Simulation summary

We ran r2SCAN-D4/SMD//B3LYP-D4 on the Si(OH)3-NHSi(NH2)3 + H2O reaction in aqueous solution (Si–N cleavage, silicon nitride cluster model) (pure water, 3 explicit water molecules added, associative alternative to the lowest pathway identified) (remark: this method missed its lab check; ωB97M-V's Si-N barriers are far below those from measured etch rates) and found that its Gibbs free energy of activation ΔG‡ at 25 °C for the greatest climb from the reactants or any previously reached minimum is 69.6 kJ mol⁻¹. We ran LAK on r2SCAN geometries on Pb-substituted InGaZnO4 (R3m, 11.1% of the In sublattice, 1.4×10²¹ cm⁻³) (Ga and Zn on separate crystal planes, periodically arranged neutral dopants, cell fixed to the undoped r2SCAN one, spin-orbit interaction omitted) (remark: not checked against measurements; its carriers are neither clearly free nor bound) and found that its mean energy of the minority-spin Pb s level in the conduction band (above the valence band edge) is 2.10 eV, its bottom of the minority-spin Pb s level in the conduction band (above the valence band edge) is 1.93 eV, its top of the minority-spin Pb s level in the conduction band (above the valence band edge) is 2.20 eV, its filling of the minority-spin Pb s level in the conduction band is 0.0 % and its share on Pb of the minority-spin Pb s level in the conduction band is 34 %. We ran transition-state theory with Eckart tunneling on ωB97M-V//ωB97X-D3(BJ) on the protolysis of Rh(EtCp)(CO)2 with N2H4 in the gas phase, yielding Rh(NH2NH)(CO)2 + EtCpH (EtCpH: 1-ethylcyclopentadiene) (remark: this method missed its lab check on rates) and found that its log₁₀ of the rate coefficient in cm³ molecule⁻¹ s⁻¹ at 100 °C in the high-pressure limit is -32.5, its log₁₀ of the rate coefficient in cm³ molecule⁻¹ s⁻¹ at 200 °C in the high-pressure limit is -28.7, its log₁₀ of the rate coefficient in cm³ molecule⁻¹ s⁻¹ at 300 °C in the high-pressure limit is -26.2 and its log₁₀ of the rate coefficient in cm³ molecule⁻¹ s⁻¹ at 400 °C in the high-pressure limit is -24.5. We ran DD-PBE0 on hydrogen interstitial (H_i) in a-In-Si-Zn-O with In:Si:Zn = 3:1:2 (sample average) (remark: a learned potential made the glass; the activation energy is too high, to judge by measurements on In-Ga-Zn oxides) and found that its effective long-range hopping barrier with the deepest site as energy zero, charge +1 is 1.24 eV. We ran hybrid DFT (HSE06) on Fe substituting for Ga, with H added, near the a-SiO2/a-InGaZnO4 interface (d_int = 2.6 Å (in a-InGaZnO4, from interface #1)) (remark: one site in one model) and found that its M_tot (spin) for charge state 0 is 4 Bohr magnetons and its peak single-atom spin from Hirshfeld population analysis, on Fe, in the 0 charge state is 3.60 Bohr magnetons. When an O atom (bonded to 1 Ga and 3 Zn at 1.86 to 2.01 Å) in non-crystalline Ga-Zn oxide of metal composition Ga:Zn = 1:1 (quenched, defect-free, sample ID 8) is calculated with DFT (r2SCAN) (remark: such values missed their lab check; a learned potential made the glass; the sign means little, as η is near 1), the ¹⁷O QCC (C_Q) is 2.42 MHz and the η (EFG) is 0.90. We ran r2SCAN+rVV10//rev-vdW-DF2 on an adlayer of atomic P on Al-terminated Ni2Al3(10-11) (1.21 nm² cell) (remark: not checked against measurements) and found that its integral formation energy per adsorbate at 0.8 nm⁻², PH3(g)/H2(g) references is -2.25 eV, its integral formation energy per adsorbate at 2.5 nm⁻², PH3(g)/H2(g) references is -2.22 eV, its integral formation energy per adsorbate at 4.1 nm⁻², PH3(g)/H2(g) references is -2.15 eV, its integral formation energy per adsorbate at 5.0 nm⁻², PH3(g)/H2(g) references is -1.81 eV, its integral formation energy per adsorbate at 6.6 nm⁻², PH3(g)/H2(g) references is -1.31 eV and its integral formation energy per adsorbate at 8.3 nm⁻², PH3(g)/H2(g) references is -1.07 eV. We ran HISS on interstitial H near the interface of Al2O3 on As-terminated GaAs(001) (3.5 Å into the amorphous Al2O3 from interface 2, the lower As-terminated (001) face of GaAs against Al2O3, bonded to 1 O at charge +1, bonded to 1 Al at charge -1, Fermi level at the VBM of GaAs, against H2 molecules) (remark: one site in one model; not checked against measurements) and found that its E_f (q = +1) is 0.67 eV and its E_f (q = -1) is 0.47 eV. When In2O3 (Ia-3) with Mo on 3.12% of the In sites (9.5×10²⁰ cm⁻³) (periodic array of neutral dopants, site beside 6 O, at the undoped r2SCAN lattice, site symmetry -3, no spin-orbit coupling) is calculated with HSE06 on r2SCAN geometries (remark: not checked against measurements; another form is close in energy, and other methods may prefer it), the calculated average position of the spin-majority impurity-derived gap band with respect to the valence band top is 2.43 eV, the calculated lower edge of the majority-spin in-gap impurity band relative to the VBM is 2.34 eV, the calculated in-gap impurity band (IB) upper edge for majority spin (VBM = 0) is 2.47 eV, the occupancy of the majority-spin in-gap impurity band is 100 %, the dopant (Mo) contribution to the spin-majority defect band in the gap is 78 % and the projection of the spin-up (majority) in-gap impurity band onto the atoms adjacent to Mo is 11 %. We ran DFT (r2SCAN) on interstitial hydrogen close to the interface between Al2SiO5 and GaN(0001) (depth 1.8 Å in amorphous Al2SiO5 from interface 1 (Ga-polar (0001) GaN/a-Al2SiO5), q = +1: bonded to 1 O, q = -1: bonded to 1 Si) (remark: one site in one model; one charge is only metastable; the H stays a proton, with its electrons on the stack's own atoms; its depth differs with its charge; the same calculation in HSE06 missed its lab check) and found that its energy of the +1/0 transition level relative to the valence-band edge of GaN is 3.93 eV. When the band of the Si-H stretch of SiH bonded to Cl and two Ir (one mode per cell) at the reacting site before the step SiH2Cl* → SiH2* + Cl* (earlier: SiH2Cl2 dissociates at its bond to Cl) on Ir(111) (clean) (cell area 1.0 nm²) is calculated with rev-vdW-DF2 (remark: one H had left the Si atom beforehand, which the equation doesn't show), the average bond length for the stretching mode is 1.490 Å. We ran RPBE on one boron atom captured by a single vacancy in Ni (space group Fm-3m) (ferromagnetic, B with 8 Ni neighbors) (remark: not checked against measurements) and found that its Eb of interstitial B to the vacancy (no ZPE, Eb > 0 for attraction) is 0.71 eV and its vacancy trapping energy of interstitial boron with zero-point correction (positive when trapping is favorable) is 0.78 eV. When a C atom (bonded to 3 H and N; one of 8 alike) of intact adsorbed Zr(NMe2)4 on bare (001) surface of C54-TiSi2 (surface concentration Γ = 0.64 nm⁻²) is calculated with RPBE ΔSCF on r2SCAN+rVV10 geometries (remark: not checked against measurements; the thin slab distorts; the surface is metastable, as it has a lower form; a bond of the surface opens), the core-level C 1s binding-energy shift (relative to C bonded to 3 H and N in gaseous Zr(NMe2)4, a mean over 8 such atoms, after adding the adsorbate-free surface's work function) is -1.31 eV. When an O atom (bonded to 2 In and 1 Ga at 1.82 to 2.20 Å) in amorphous In-Ga-Zn-O (In:Ga:Zn = 3:2:1) (quenched, defect-free, sample ID 5) is calculated with DFT (r2SCAN) (remark: such values missed their lab check; a learned potential made the glass; the sign means little, as η is near 1), the ¹⁷O QCC (C_Q) is 4.22 MHz and the η (EFG) is 0.90. We ran PBEsol at r2SCAN's lattice on a defect pair of a N vacancy and substitutional Be on the Al site in AlN (charge state +1, Cs symmetry) and found that its average distance between the defect Be atom and 3 neighboring N atoms is 1.703 Å. When substitutional C on the In site in InP (charge state -1, off-center C, free-carrier scattering neglected) is calculated with PBEsol (partly with r2SCAN force constants) + T-matrix and Boltzmann transport (remark: the same calculation in r2SCAN missed its lab check on dopants that give free carriers; the defect's scattering is probably a little low; rough, as its electronic state depends on the k-points; the force constants are rough), the defect concentration at which κ_latt(300 K) is 10% below its defect-free value is 1.7e+18 per cm³ and the defect concentration at which κ_latt(300 K) is 50% below its defect-free value is 2.7e+19 per cm³. We ran r2SCAN-D4/SMD//B3LYP-D4 with no outer waters on [Co(H2O)6]²⁺ + C7H5O2⁻ = [Co(C7H5O2)(H2O)5]⁺ + H2O (aqueous) (ligand, in any protonation state: benzoate) (remark: the same calculation in ωB97M-V/SMD missed its lab check; the method's mean absolute error on like measurements is 10.1 log units) and found that its log stability constant (log₁₀ K) at 25 °C is 7.3. We ran r2SCAN+rVV10 on a free-standing (011) film of 8 cation layers cut from polar orthorhombic (Pca21) ZrO2 (polar axis c, with 1 × (O replaced by N on the positive face and O replaced by F on the negative face) per 38 Å² cell) (remark: not checked against measurements) and found that its surface stress along the 5.27 Å cell edge (tensile positive) is -0.32 N/m, its surface stress ⊥ 5.27 Å cell edge (+ tensile, − compressive) is 4.00 N/m and its absolute value of the shear surface stress τxy with x parallel to the 5.27 Å lattice vector is 0.17 N/m. We ran DFT (r2SCAN) on S on O's site next to Zr on Si's site in alpha-quartz SiO2 (space group P3221) (net spin 0 μB at charge 0 and 1 μB at charge -1) (remark: from an extrapolated curve; such barriers missed their lab check, and real ones can be far lower) and found that its Marcus electron-capture barrier, q = 0 is 0.12 eV. We ran PBEsol on HSE06 geometries on interstitial Ag in β-Si3N4 (charge -2, spin 1/2, about Cs symmetry, nucleus: Si with 4 N at 1.80 to 1.92 Å and 1 Si at 2.37 Å, with the most spin, mean of 2 alike) (remark: this charge is never the stable one) and found that its N↑ − N↓ in the atom's Voronoi cell is 0.180 electrons. We ran DFT (r2SCAN) on dissolved Au in TaN (space group P-6m2) (rich limits set by the pure elements or spontaneous vacancies, ignoring other compounds) (remark: this method missed its lab check; may not be converged with the cell's size; this route is in doubt) and found that its activation energy for N-vacancy-mediated diffusion at equilibrium under Ta-rich conditions, referenced to the most stable site is 9.35 eV and its equilibrium activation energy for diffusion by the N vacancy mechanism, relative to its most stable site (N-rich limit) is 17.31 eV. When gas-phase ligand exchange between ReF6 and SiCl4 to form ReClF5 and SiCl3F is calculated with transition-state theory with Eckart tunneling on ωB97M-V//ωB97X-D3(BJ) (remark: not checked against measurements; strong spin-orbit coupling is left out), the log₁₀ of the rate coefficient in cm³ molecule⁻¹ s⁻¹ at 100 °C in the high-pressure limit is -32.2, the log₁₀ of the rate coefficient in cm³ molecule⁻¹ s⁻¹ at 200 °C in the high-pressure limit is -28.6, the log₁₀ of the rate coefficient in cm³ molecule⁻¹ s⁻¹ at 300 °C in the high-pressure limit is -26.2 and the log₁₀ of the rate coefficient in cm³ molecule⁻¹ s⁻¹ at 400 °C in the high-pressure limit is -24.5. When an isolated V adatom on Rh(110) is calculated with transition-state theory on PBEsol (remark: the same calculation in r2SCAN+rVV10 missed its lab check on barriers; the adatom is metastable, as it's lower once it enters or rearranges the surface; functionals disagree on its spin), the single-path hopping rate in the second most favorable direction at 25 °C is 4e-12 s⁻¹, the single-path hopping rate in the second most favorable direction at 100 °C is 2.1e-07 s⁻¹, the single-path hopping rate in the second most favorable direction at 250 °C is 0.051 s⁻¹ and the single-path hopping rate in the second most favorable direction at 400 °C is 50 s⁻¹. When a Ga atom (bonded to 4 O; to 5 O without the defect; 2.86 Å from the defect) at an O vacancy with one H 3.9 Å away (charge -1; as H on metal; the missing O was bonded to 2 Ga and 2 Zn; the metals nearest to the vacant site are Ga at 1.4 Å, Ga at 1.7 Å, Ga at 2.1 Å, Ga at 3.0 Å and Ga at 3.6 Å) in non-crystalline Ga-Zn oxide of metal composition Ga:Zn = 5:1 is calculated with DFT (r2SCAN) (remark: such values missed their lab check; a learned potential made the glass; metals trap two of the electrons), the ⁷¹Ga quadrupole coupling constant (C_Q) is 20.9 MHz and the η (EFG) is 0.52. When an extra Ir atom in amorphous Hf2Si2O5N2 (charge +2, Fermi level at mid-gap, mean over cells' lowest sites) is calculated with DFT (r2SCAN) (remark: not checked against measurements; a learned potential made the glass), the incorporation energy with respect to bulk Ir is 3.98 eV and the solution energy relative to a free Ir atom is -3.13 eV. When Pb on Zn's site in MgZn7Se8 (space group F-43m) (an ordered alloy, on the 4b site with 4 Se neighbours at a mean 2.47 Å) is calculated with r2SCAN with HSE06 band edges (remark: such peaks were too low in GaN), the photoluminescence peak energy for radiative recombination of a conduction-band electron with the defect in charge state +1 is 1.25 eV. We ran PBEsol ΔSCF on r2SCAN+rVV10 geometries on a Si atom (bonded to 3 O and C) of intact adsorbed Si(nPr)(OMe)3 on Mo(110) (clean surface) (surface concentration Γ = 0.65 nm⁻²) (remark: not checked against measurements; at best metastable, as a reacted form is lower) and found that its core-level Si 2p3/2 binding-energy shift (relative to Si bonded to 3 O and C in gaseous Si(nPr)(OMe)3, after adding the adsorbate-free surface's work function) is 0.75 eV. We ran DD-r2SCAN on Fe on Ga's site next to interstitial Li in β-Ga2O3 (space group C2/m) (in its lowest form at each charge) (remark: the pair may not be bound; the supercell may bias an open shell's anisotropy; not checked against measurements) and found that its lowest of the three principal elastic dipole components, charge +2, Fermi level pinned to the VBM (positive = lattice dilation) is 1.2 eV, its middle principal elastic dipole moment at charge +2, Fermi level at VBM (sign convention: positive expands the crystal) is 7.2 eV and its largest principal value of the elastic dipole tensor in charge state +2 with the Fermi level at the VBM (positive for lattice expansion) is 10.1 eV. When substitutional Zr on the Mg site in MgO (charge 0, spin 1, about D4h symmetry, nucleus: O with 6 Mg at 2.10 to 2.11 Å, 3.64 Å from the atom with the most spin, mean of 8 alike) is calculated with r2SCAN on HSE06 geometries (remark: in a test radical the isotropic part was over 25% off the all-electron value), the isotropic hyperfine interaction with the oxygen-17 nucleus is -0.42 MHz and the anisotropic ¹⁷O hyperfine coupling constant b (A∥ = a + 2b) is -0.28 MHz. When the reaction Si-H* + ZnEt2 → Si-ZnEt* + C2H6 (ligand exchange on a hydrogen-ended surface) on 4H-SiC(0001) passivated by one H per top Si atom (0.98 nm² supercell) is calculated with r2SCAN+rVV10 (remark: on the hexagonally stacked one of this polytype's two terraces), the vacuum-referenced highest occupied level of the reacted slab once any volatile product has desorbed is -5.80 eV, the position of the reacted slab's lowest empty electronic state relative to E_vac after release of any product gas is -3.21 eV and the change in slab dipole per cell along the outward normal from before to after the step, once any volatile product has left is 0.04 e Å. When a single sheet of InS in the GaSe structure type on a polar single sheet of In2S3 in the α-In2Se3 structure type (1×1 over 1×1 cells, lattice matched by straining the polar layer, polar layer's dipole directed away from GaSe-type InS at its sixfold side) is calculated with rev-vdW-DF2 (remark: not checked against measurements; this method probably binds layers somewhat too strongly), the energy per unit area required to separate the layers is 16.62 meV Å⁻². We ran DFT (r2SCAN) on Ar at the coincidence-type interphase boundary between (111)-oriented Cu and (0001)-oriented, Ta-terminated trigonal Ta2N (solute coverage 1 atom per 0.72 nm², 13:9 coincidence cell, 13.9° rotation, Ta2N strained -1.2% and -1.2%) (remark: not checked against measurements; an idealized interface, with no sites tried inside the Ta2N; the conductor would break within itself first) and found that its surface segregation energy E_seg^surf relative to substitution in bulk Cu, solute on the Ta2N fracture surface (negative if bound) is -6.03 eV.